First-principles data

[r²SCAN+rVV10] BaSrPt2As2 in P-3m1: mean Bader effective charge QB of Ba = 1.33 e, mean Bader effective charge QB of Sr = 1.45 e, mean Bader effective charge QB of Pt = -0.90 e, mean Bader effective charge QB of As = -0.49 e
[r²SCAN+rVV10] Ba2HOI in C2/m: calculated direct band gap with SOC = 3.64 eV
[r²SCAN] NiPd4Zn5 in P4/mmm: 3d-projected electron count per Ni site in the occupied bands = 9.1, barycentre of the filled part of the Ni 3d band referenced to the Fermi energy = -1.70 eV, 4d-projected electron count per Pd site in the occupied bands = 9.6, barycentre of the filled part of the Pd 4d band referenced to the Fermi energy = -3.45 eV, 3d-projected electron count per Zn site in the occupied bands = 10, barycentre of the filled part of the Zn 3d band referenced to the Fermi energy = -7.53 eV
[r²SCAN+U+rVV10] Tl3Fe2Cl9 in P-3m1: electron DOS mass mde = 9.4 m_e, electron effective density of states (Nc) at 300 K = 7.2e+20 per cm³, ΔE to next CB (same spin) = 0.03 eV, hole eff. mass = 1.5 m_e, density-of-states mass md* for holes = 3.1 m_e, Nv at 300 K = 1.3e+20 per cm³
[r²SCAN+rVV10] KAgScCl5 in C2/c: formation energy = -1.98 eV per atom
[r²SCAN] InSiO3 in P-31m: Vzz at the In nucleus = -18.9 ×10²¹ V/m², ηQ(In) = 0.00, modulus of the indium nuclear quadrupole coupling e²Qq/h = 352 MHz, max. NQR freq. (In) = 58.7 MHz, Vzz at the Si nucleus = 0.47 ×10²¹ V/m², ηQ(Si) = 0.00
[r²SCAN] Cm4Si3S12 in R3c: calculated Eg = 2.41 eV
[r²SCAN+U] NiNp3O10 in P-1: maximum spin moment within an atomic sphere = 1.66 Bohr magnetons
[HSE06] MoHg3Se2F6 in P-1: calculated direct band gap = 1.71 eV
[r²SCAN] Al2Au9Sr in I41/amd: formation energy = -0.38 eV per atom
[r²SCAN] Ti3Nb2Ge4 in Pnma: distance between the nearest titanium and germanium atoms = 2.50 angstrom, nearest-neighbour spacing d(Ge–Ge) = 2.52 angstrom, distance between the nearest niobium and germanium atoms = 2.72 angstrom
[r²SCAN] Mn2WV in P4/mmm: ħω_p = 5.18 eV, root mean square (RMS) electron velocity on the Fermi surface = 4.18 ×10⁵ m/s, ρλ = 8.32 ×10⁻¹⁶ Ω m², plasma frequency along the direction where it is lowest = 4.82 eV, maximum plasma frequency = 5.35 eV, product of resistivity and electron mean free path along the most favourable axis = 7.73 ×10⁻¹⁶ Ω m²
[r²SCAN] ScVSb in Pnma: DOS at EF with SOC = 0.50 per eV per atom
[r²SCAN shifted to the HSE06 gap] Bi2CdO4 in I41/amd: threshold energy for direct absorption of 1 per micrometer = 4.19 eV, calculated absorption threshold measured from the band-gap energy = 0.12 eV, threshold energy for direct absorption of 10 per micrometer = 4.48 eV, direct absorption coefficient at 589 nm = 0.00 per μm, ideal solar cell efficiency for a 0.5 μm thick absorber with direct absorption only = 0.0 %
[r²SCAN] In8IrSr2 in P4/mmm: mean Bader effective charge QB of Sr = 1.24 e, mean Bader effective charge QB of Ir = -1.37 e, mean Bader effective charge QB of In = -0.14 e
[HSE06] PdAsF6Br in P1: calculated direct band gap = 1.52 eV, calculated band gap with SOC = 1.38 eV
[r²SCAN] RhZr4Si in P4/mcc: formation energy = -0.67 eV per atom
[r²SCAN] calcium magnesium disilicate (CaMgSi2O6) in C2/c: electron effective mass at 7° from c* = 0.46 m_e, electron effective mass along b = 0.49 m_e, electron effective mass along a direction 7° from [100] = 0.52 m_e
[r²SCAN] Ba(SCN)Cl in P21/m: electron DOS mass mde = 2.3 m_e, electron effective density of states (Nc) at 300 K = 8.8e+19 per cm³, spacing of the two lowest CBs = 0.17 eV, hole eff. mass = 3.1 m_e, density-of-states mass md* for holes = 4.5 m_e, Nv at 300 K = 2.4e+20 per cm³
[r²SCAN+rVV10] ThIrSb in F-43m: calculated direct band gap with SOC = 0.50 eV
[r²SCAN+rVV10] C12H20N2O2 in P-1: mean Bader effective charge QB of C = 0.35 e, mean Bader effective charge QB of H = 0.04 e, mean Bader effective charge QB of O = -1.23 e, mean Bader effective charge QB of N = -1.31 e
[r²SCAN] Rh3LaSi7 in R-3c: N(EF) = 0.093 per eV per atom
[r²SCAN+rVV10] C20H12Cl2N2Pd in P-1: 2p-projected electron count per N site in the occupied bands = 3.5, barycentre of the filled part of the N 2p band referenced to the valence band edge Ev = -5.59 eV, 1s-projected electron count per H site in the occupied bands = 0.7, barycentre of the filled part of the H 1s band referenced to the valence band edge Ev = -6.20 eV, 4d-projected electron count per Pd site in the occupied bands = 8.7, barycentre of the filled part of the Pd 4d band referenced to the valence band edge Ev = -1.60 eV
[r²SCAN] YLiSiO4 in P21/c: Pugh's ratio B/G = 2.09, longitudinal speed of sound = 7.22 km/s, transverse sound velocity = 3.90 km/s, Debye sound velocity vD = 4.35 km/s, Debye temperature = 569 K, κph,min = 1.6 W/(m K)
[r²SCAN+rVV10] AuCsO in I4/mmm: modulus of elasticity in shear = 11.3 GPa, Young's modulus = 30.0 GPa, Poisson's ratio σ = 0.33, crystal density = 7.35 g cm⁻³, bulk modulus −V(∂P/∂V) = 29.7 GPa, universal anisotropy index (5G_V/GR + KV/KR − 6) = 1.6; vs measured: AuCsO (tetragonal, KAgO type, I-4): density 7.21 g/cm³ (X-ray)
[r²SCAN+U+rVV10] NiSb2F8·6H2O in P21/c: modulus of the antimony nuclear quadrupole coupling e²Qq/h = 469 MHz, max. NQR freq. (Sb) = 141 MHz
[r²SCAN] In2Pt3Sc2 in C2/m: CIE L* = 77, a* coordinate in CIELAB color space = 2, CIELAB b* = 2, chroma C* = 3
[r²SCAN] CrNiP in P-62m: ħω_p = 1.82 eV, root mean square (RMS) electron velocity on the Fermi surface = 2.63 ×10⁵ m/s, ρλ = 42.5 ×10⁻¹⁶ Ω m², plasma frequency along the direction where it is lowest = 1.79 eV, maximum plasma frequency = 1.88 eV, product of resistivity and electron mean free path along the most favourable axis = 37.9 ×10⁻¹⁶ Ω m²
[HSE06] RhGeO4 in I41md: maximum absolute site-projected moment within Rh spheres = 0.52 Bohr magnetons, maximum absolute site-projected moment within O spheres = 0.14 Bohr magnetons
[r²SCAN] HgLa2O2S2 in P42/nmc: calculated direct band gap = 2.03 eV, calculated band gap with SOC = 2.01 eV
[r²SCAN] PdIrRh in P-3m1: unscreened Drude plasma energy = 7.17 eV, smallest principal Drude plasma energy ħω_p = 5.47 eV, −ε′/ε″ (633 nm) = 1.0, solar absorptance of an opaque sample = 18 %, luminous transmittance of a 10 nm thick film = 12 %, spectral extent of optical hyperbolicity = 0.00 eV
[r²SCAN] FeMgP in Pnma: ħω_p = 2.72 eV, root mean square (RMS) electron velocity on the Fermi surface = 3.43 ×10⁵ m/s, ρλ = 24.4 ×10⁻¹⁶ Ω m², plasma frequency along the direction where it is lowest = 2.59 eV, maximum plasma frequency = 2.81 eV, product of resistivity and electron mean free path along the most favourable axis = 22.4 ×10⁻¹⁶ Ω m²